Relaxed structures from a DFT study of interstitial F near the interface of amorphous Al2O3 on amorphous InGaZn4O7

They can include metastable forms and reference structures, such as a clean host or a free molecule. Learned potentials proposed many of the starting structures, and made any amorphous part.

A periodic cell (Al104FGa22In22O310Zn88, charge -1), relaxed in HSE06:
547
Lattice="11 11 0 -11 11 0 0 0 25.5228" pbc="T T T"
Zn 3.567 4.389 0.037
Al -7.372 12.345 0.025
Al 3.633 12.353 0.015
Zn 3.575 15.395 0.034
Zn 0.563 1.338 0.18
O -2.431 7.76 0.17
Zn 0.566 12.339 0.187
O -5.484 14.877 0.172
O 5.524 14.888 0.164
O -2.428 18.762 0.171
Al -0.3 4.586 0.322
Al -0.298 15.587 0.326
Zn 2.242 6.985 0.371
Zn -0.474 7.911 0.419
Zn -5.904 8.635 0.365
Zn 5.098 8.64 0.36
Zn 2.247 17.978 0.358
Zn -0.472 18.902 0.424
Ga -4.344 11.501 0.501
Ga 6.66 11.503 0.492
O -3.982 9.733 0.567
O 7.02 9.736 0.561
In -3.417 5.826 0.664
In -3.411 16.832 0.663
O -7.792 8.841 0.766
O 3.213 8.848 0.769
O 2.998 5.613 1.421
O -4.983 7.2 1.418
O 6.017 7.206 1.418
Zn -2.373 13.3 1.423
Zn 8.626 13.302 1.42
O 3.001 16.614 1.418
O -7.049 12.862 1.686
O 3.957 12.866 1.677
O -0.56 1.553 1.821
O -0.563 12.552 1.824
O -3.231 3.986 2.059
O -0.125 4.476 2.106
O 0.872 7.602 2.087
In -3.251 8.452 2.103
In 7.748 8.459 2.101
O -4.126 12.365 2.107
O 6.875 12.364 2.099
O -3.231 14.987 2.055
O -0.129 15.48 2.109
O 0.869 18.599 2.084
In -5.285 14.195 2.262
In 5.715 14.194 2.261
Zn 4.463 6.526 2.371
Zn 4.464 17.521 2.376
Zn 1.363 5.702 2.566
O -2.333 6.59 2.555
Zn -8.64 8.907 2.604
Zn 2.364 8.912 2.608
Zn 1.365 16.701 2.561
O -2.334 17.594 2.551
Zn -0.268 10.89 2.807
Zn 10.727 10.896 2.804
O -1.471 9.36 2.94
O -1.47 20.365 2.941
O -9.32 10.688 3.008
O 1.68 10.692 2.977
Ga -7.951 11.959 3.041
Ga 3.045 11.96 3.025
Zn 0.334 2.794 3.146
Zn 0.332 13.794 3.147
O 4.865 4.876 3.303
O 4.857 15.869 3.305
Zn -0.523 7.686 3.522
Zn -0.523 18.69 3.52
In -2.072 4.822 3.641
O -7.214 7.912 3.608
O 3.784 7.909 3.615
O -4.056 9.574 3.626
O 6.946 9.579 3.625
In -2.071 15.825 3.635
O 2.176 2.45 3.788
O -6.598 11.011 3.826
O 4.394 11.02 3.823
Zn -4.695 11.638 3.848
Zn 6.298 11.646 3.847
O 2.175 13.449 3.779
O 1.949 5.462 4.441
Zn -5.725 8.936 4.437
Zn 5.276 8.94 4.43
O -5.466 13.54 4.356
O 5.557 13.541 4.352
O 1.947 16.46 4.436
In 3.429 3.863 4.629
Ga -2.377 9.995 4.585
Ga 8.627 10.005 4.585
In 3.42 14.854 4.639
O -0.803 3.386 4.676
O -0.807 14.391 4.672
Zn -5.264 5.7 4.837
O -0.754 11.151 4.779
O 10.257 11.155 4.784
Zn -5.264 16.722 4.832
O 0.9 19.363 4.843
O 0.889 8.354 4.857
O -1.047 6.284 5.022
O -1.052 17.294 5.018
Zn 2.588 7.322 5.072
Zn 2.59 18.312 5.059
O -3.434 5.013 5.28
Zn -10.033 10.297 5.262
Zn 0.922 10.278 5.312
O 7.657 11.418 5.35
O -3.439 16.019 5.27
O -3.347 11.407 5.358
O -4.685 7.359 5.553
O 6.323 7.37 5.56
In 0.374 4.82 5.73
Zn -6.741 11.481 5.707
Zn 4.22 11.466 5.708
In 0.372 15.825 5.726
O -2.105 8.602 5.758
O -2.094 19.616 5.762
Ga -2.915 6.846 5.907
Zn -1.609 12.547 5.922
Zn 9.399 12.544 5.932
Ga -2.903 17.856 5.898
O 4.629 4.638 6.082
O 4.632 15.617 6.086
O -5.94 9.737 6.195
O 5.05 9.742 6.178
O -8.593 11.235 6.177
O 2.378 11.21 6.194
In -4.572 14.223 6.18
In 6.432 14.2 6.193
In -0.301 7.882 6.59
O 1.789 14.585 6.649
In -0.283 18.916 6.58
O 1.797 3.594 6.666
O 3.21 7.739 6.848
O 3.228 18.727 6.827
Zn -4.388 10.791 6.915
Zn 6.591 10.816 6.892
Zn 1.516 1.671 7.005
O -5.632 12.454 7.01
O 5.333 12.453 7.001
Zn 1.5 12.656 7.024
O -2.833 13.468 7.135
Zn -5.69 8.125 7.233
Zn 5.301 8.151 7.241
O 8.169 13.439 7.158
O 0.529 6.129 7.434
O 0.671 9.485 7.405
Zn -8.212 9.593 7.412
O 0.539 17.155 7.412
O 0.731 20.489 7.397
Zn 2.738 9.595 7.457
O -0.304 1.481 7.575
O -0.332 12.478 7.564
O -2.284 6.889 7.718
O -2.29 17.899 7.714
Zn 4.67 5.127 7.97
Zn 4.675 16.099 7.976
Zn 2.301 6.776 8.227
O -4.765 15.044 8.193
O 6.249 15.034 8.196
Zn 2.32 17.772 8.212
O -4.26 9.629 8.45
O 6.69 9.629 8.41
Ga 1.949 3.839 8.526
O -5.418 6.744 8.529
O 5.581 6.766 8.541
Zn -1.306 13.861 8.547
Ga 1.966 14.822 8.514
Zn -1.308 2.84 8.57
Zn -0.032 10.827 8.605
Zn -6.764 12.181 8.565
Zn 4.231 12.188 8.587
Zn 0.034 21.827 8.59
O -8.457 13.112 8.842
O 2.518 13.086 8.822
Zn -4.013 13.369 8.799
Zn 6.988 13.376 8.846
Zn -3.707 16.616 8.836
Zn -3.705 5.608 8.874
O -7.174 10.302 8.904
O 3.797 10.302 8.936
Zn -0.769 5.689 9.004
Zn -0.752 16.716 8.962
O 3.098 5.126 9.099
In -2.685 8.493 9.128
In 8.235 8.495 9.101
O 3.094 16.121 9.079
O -2.216 15.47 9.346
O 0.389 3.991 9.449
O -2.229 4.432 9.389
O 0.392 14.992 9.417
O 9.484 10.072 9.592
O -1.554 10.135 9.679
O 2.271 7.737 9.835
O 2.367 18.72 9.834
O -5.331 12.418 9.926
O 5.685 12.367 9.935
Zn -5.3 10.241 10.102
Zn 5.639 10.22 10.089
O 8.573 12.99 10.089
O -2.455 13.051 10.076
O -9.855 10.922 10.207
O 1.108 10.944 10.178
O -0.618 7.136 10.273
O -0.505 18.101 10.283
O -3.497 7.089 10.4
Zn -5.508 7.26 10.392
Zn 5.516 7.27 10.419
O -3.471 18.055 10.396
In -8.163 9.592 10.659
In 2.784 9.585 10.693
Ga 8.527 11.288 10.745
Ga -2.445 11.387 10.841
In -8.866 12.661 10.9
In 2.081 12.664 10.915
Ga 1.028 7.253 11.069
Ga -2.583 14.677 11.116
Ga 1.143 18.21 11.073
Ga -2.584 3.646 11.17
Zn 3.442 5.115 11.234
O -6.249 8.84 11.229
O 4.704 8.822 11.244
Zn -0.264 20.765 11.237
O 7.194 10.228 11.281
O 3.649 14.128 11.29
Zn 3.487 16.034 11.271
Zn -0.252 9.96 11.367
O -3.861 10.454 11.409
Ga 5.371 13.428 11.429
Ga -5.631 13.498 11.376
O -7.344 14.177 11.403
O -4.4 14.888 11.388
O 6.59 14.865 11.38
Zn 0.406 15.395 11.388
Zn 0.372 4.359 11.455
Zn -2.018 17.919 11.701
Zn -2.087 6.994 11.765
O -7.528 11.309 11.761
O -1.404 15.925 11.85
O -1.416 4.934 11.896
O -6.074 6.135 11.95
O 4.938 6.123 11.943
O 3.234 11.242 11.891
O 1.663 5.758 12.028
O 1.153 8.804 12.034
O 1.206 19.783 12.015
O 0.663 2.536 12.073
O 9.76 11.188 12.107
O -1.173 11.466 12.143
O 1.734 16.735 12.071
O 0.744 13.664 12.158
O -1.608 8.734 12.622
O -1.61 19.58 12.639
O -2.475 2.521 12.82
Zn -4.536 5.302 12.789
Zn -4.545 16.296 12.811
Ga -0.819 1.725 12.911
O -2.52 13.629 12.899
Zn 4.648 7.815 13.004
Zn -6.283 7.85 12.979
Zn -3.291 9.603 13.046
Zn 7.742 9.574 13.026
O 5.386 12.578 13.055
O -5.404 12.662 13.145
Ga -0.779 12.991 13.127
Al 3.986 11.504 13.431
Al -6.933 11.564 13.361
O -3.033 6.377 13.53
O -3.011 17.22 13.637
Zn -0.009 8.71 13.72
Zn 0.015 19.594 13.671
Zn -1.196 5.469 13.806
Zn -1.315 16.328 13.808
O 2.922 7.466 13.897
O 2.989 18.583 13.881
F 3.178 4.689 14.035
Al 1.832 5.971 14.049
Al 2.069 17.058 14.047
Zn 1.498 2.742 14.11
O 6.301 8.288 14.097
O -4.721 8.397 14.102
O -7.909 12.753 14.122
Ga -3.837 13.389 14.13
Zn 1.64 13.726 14.126
Zn 4.522 14.024 14.211
Zn -6.564 14.124 14.212
O 2.849 15.415 14.225
O 0.269 17.698 14.243
O 0.66 4.491 14.281
O 4.2 9.94 14.335
O -6.818 10.079 14.335
O 0.22 6.913 14.398
O -0.415 14.799 14.389
O -4.763 15.04 14.397
O 6.319 15.118 14.407
O -0.036 1.507 14.52
O 0.194 12.323 14.467
O 3.145 12.591 14.455
Ga 7.87 14.064 14.492
O -3.807 10.679 14.632
O 7.243 10.548 14.651
O 1.2 20.785 14.727
O 1.27 9.708 14.842
Al 2.829 8.883 14.931
Al -8.2 9.009 14.904
O -1.719 4.051 14.951
Al -3.48 7.368 14.952
Al -3.435 18.338 14.969
Al 5.768 9.746 15.243
Al -5.258 9.81 15.264
Al -10.682 11.124 15.524
Al 0.416 11.067 15.587
O -3.169 12.888 15.795
O -1.99 18.896 15.838
Al -0.23 3.938 15.93
O -2.124 7.998 15.875
O 7.85 12.875 15.918
O 1.983 5.978 16.044
O -1.241 10.488 15.988
O 9.725 10.477 15.981
Al -2.857 11.172 15.999
Al 8.093 11.168 16.018
O 4.369 16.706 16.034
O 1.871 16.997 15.984
O 4.426 5.636 16.114
Al -0.191 14.804 16.104
Al 3.027 15.428 16.129
Al -5.01 15.802 16.082
Al 5.938 15.822 16.097
Al 0.254 17.714 16.056
O -4.211 6.42 16.21
Al 0.39 6.745 16.181
O -6.444 14.192 16.197
O 4.666 14.266 16.209
O 1.615 3.289 16.257
O 1.535 14.29 16.269
O -4.115 17.379 16.261
Al 3.06 4.404 16.361
O -7.862 8.516 16.538
O 3.176 8.409 16.594
O -5.672 11.193 16.57
O 5.367 11.169 16.564
O -0.862 16.457 16.597
O -4.767 8.906 16.709
O 6.245 8.859 16.712
O -0.723 5.572 16.772
Al -1.261 9.003 16.965
O -10.024 11.587 16.997
O -3.565 15.163 17.005
O 0.355 19.215 17.023
Al -1.245 19.998 16.951
O -3.567 4.213 17.053
O 0.364 8.271 17.087
O 0.951 11.574 17.101
Al 4.921 12.785 17.14
Al -6.144 12.768 17.195
O -1.113 13.918 17.244
O -0.98 3.029 17.261
Al 3.527 6.546 17.417
Al 3.529 17.465 17.431
Al 1.627 2.051 17.533
Al 1.681 13.034 17.529
Al -2.988 13.551 17.528
Al -2.418 16.393 17.547
Al -2.317 5.366 17.577
Al 8.073 13.611 17.562
O -3.265 10.973 17.734
Al -4.546 7.453 17.773
Al 6.441 7.467 17.825
O 7.746 10.889 17.758
Al 1.934 19.688 17.804
Al 1.949 8.704 17.852
O 3.098 15.724 17.941
Al -4.926 10.225 17.974
Al 6.076 10.216 17.975
O -7.709 12.549 17.988
O 3.343 12.565 17.957
O 3.151 4.755 18.073
O -4.8 13.352 18.235
O 6.242 13.333 18.25
O -5.957 6.582 18.452
O 5.023 6.622 18.482
O -3.183 6.59 18.555
O 2.409 7.223 18.632
O -3.202 17.599 18.591
O 2.435 18.227 18.603
O -1.483 9.448 18.682
O -1.44 20.422 18.673
O -8.808 10.051 18.849
O 2.248 10.065 18.87
O 1.133 13.95 18.936
O 1.174 2.94 18.987
O 8.916 12.862 19.007
Al -0.709 3.105 19.081
O -4.95 8.824 19.107
O 6.057 8.831 19.123
O -2.166 12.888 19.061
Al -0.764 14.081 19.091
O -1.81 15.578 19.103
O -1.818 4.555 19.158
Al -2.044 11.131 19.235
Al 8.963 11.11 19.216
O -5.914 11.126 19.317
O 5.1 11.124 19.325
Al -7.682 11.339 19.265
Al 3.349 11.377 19.268
Al 2.536 15.186 19.496
Al 2.543 4.178 19.593
Al -5.227 14.105 19.75
Al 5.77 14.104 19.736
O -4.535 4.7 20.076
O 1.142 5.315 20.09
Al -5.789 5.938 20.083
Al 5.197 5.938 20.095
Al -0.974 8.517 20.072
O 3.972 14.108 20.122
O -4.535 15.702 20.068
O 1.16 16.306 20.063
Al -0.963 19.495 20.075
Al -2.813 5.639 20.154
O 0.752 8.433 20.175
O -7.011 14.092 20.163
Al -2.798 16.626 20.157
O 0.759 19.399 20.183
Al 2.031 6.974 20.341
O 10.705 11.238 20.293
O -0.304 11.262 20.281
Al 2.053 17.968 20.323
Al -9.805 10.137 20.448
Al 1.2 10.168 20.44
O -1.652 7.011 20.472
O -1.637 17.988 20.477
Al -5.916 8.637 20.572
Al 5.077 8.64 20.58
O -3.216 10.823 20.566
O 7.797 10.84 20.564
O 3.589 16.582 20.631
O 3.588 5.569 20.671
Al -4.876 11.329 20.832
Al 6.132 11.339 20.834
O -8.524 11.394 20.817
O 2.468 11.442 20.811
O -0.453 3.033 20.944
O -0.453 14.038 20.934
O -7.649 8.329 20.971
O 3.348 8.327 20.984
O -5.119 7.152 21.201
O 5.872 7.151 21.213
O -5.039 13.051 21.16
O 5.928 13.058 21.156
Al 0.551 4.384 21.429
Al 0.584 15.373 21.412
O -1.47 20.182 21.649
Al -0.233 1.437 21.664
O -1.462 9.198 21.654
O -5.668 9.986 21.66
O 5.332 9.994 21.66
Al -0.24 12.442 21.67
Al -6.667 13.606 21.877
Al 4.289 13.624 21.854
O 2.17 3.788 22.033
O -2.624 5.567 22.03
O 2.197 14.774 22.035
O -2.617 16.547 22.027
O 1.852 6.654 22.147
O 1.86 17.64 22.131
Al -1.957 7.309 22.192
Al -2.572 10.498 22.235
Al 8.44 10.504 22.228
Al -1.957 18.298 22.193
O -10.026 10.061 22.388
O 0.968 10.09 22.379
Al 3.29 5.332 22.518
O -1.747 12.142 22.534
O 9.265 12.141 22.539
Al 3.296 16.334 22.5
Al -8.63 11.314 22.599
Al 2.365 11.332 22.599
Al -7.998 8.063 22.739
Al 3.004 8.063 22.751
O -7.008 12.136 22.789
O 3.98 12.152 22.789
O -6.27 15.067 22.84
O 4.729 15.079 22.82
O 1.092 1.618 22.926
O 1.08 12.634 22.93
O -0.221 4.835 22.968
O -3.351 7.942 23.013
O 7.651 7.92 23.023
O -4.135 11.311 23.024
O 6.87 11.319 23.013
O -0.2 15.815 22.956
Al -5.004 7.213 23.085
Al 5.991 7.209 23.094
O -6.767 6.819 23.161
O 4.228 6.815 23.18
Al -2.047 4.602 23.345
O -0.549 7.503 23.276
Al -2.031 15.587 23.341
O -0.546 18.488 23.272
Al -0.366 9.316 23.373
Al -5.904 10.56 23.385
Al 5.094 10.569 23.379
O -3.432 14.381 23.41
O 7.566 14.385 23.401
Al -0.365 20.3 23.376
O -7.713 9.836 23.48
O 3.284 9.841 23.479
Al -3.085 12.661 23.557
Al 7.92 12.667 23.551
Al 0.841 17.357 23.645
Al 0.833 6.365 23.653
Al 1.655 3.264 23.756
Al 1.654 14.276 23.76
O 8.988 9.944 23.892
O -2.013 9.952 23.901
Al -4.944 15.214 24.02
Al 6.053 15.218 24.004
O 2.283 5.088 24.087
O -5.23 8.862 24.09
O 5.772 8.865 24.084
O 2.29 16.094 24.079
O -4.444 5.877 24.216
O 1.956 7.871 24.219
O -4.45 16.873 24.229
O 1.957 18.866 24.207
Al 7.716 8.894 24.547
Al -3.285 8.897 24.551
O -7.978 13.735 24.752
O 3.024 13.746 24.751
Al -8.867 9.565 24.987
Al 2.136 9.573 24.991
O 0.4 3.164 25.082
O -1.917 4.745 25.126
O 0.315 9.538 25.084
O -5.941 11.405 25.088
O 5.063 11.412 25.079
O 0.405 14.166 25.092
O -1.911 15.747 25.121
O 0.314 20.526 25.086
O -2.973 12.481 25.28
O 8.033 12.483 25.273
O 0.354 6.156 25.417
O 0.36 17.152 25.412
O -8.818 11.32 25.462
O 2.187 11.33 25.453
